rev-vdW-DF2 predicts that LiB13C2 (Imma) has a magnetic moment of 0.00 μB/atom.